In5NAs3Sb [R3m, #160], at 1 GPa | BEEF-vdW | computed band gap 0.00 eV